First-principles data

Crystal  Symmetry  Method  Result
A15 SnTa3  -  r2SCAN meta-GGA  mean Bader charge (Ta) 0.30 e; mean Bader charge (Sn) -0.89 e
FeH2Li2O10P2V  P-1  r2SCAN+U  mean Bader charge (Li) 0.91 e; mean Bader charge (Fe) 2.05 e; mean Bader charge (V) 2.04 e; mean Bader charge (H) 0.61 e; mean Bader charge (P) 3.88 e; mean Bader charge (O) -1.49 e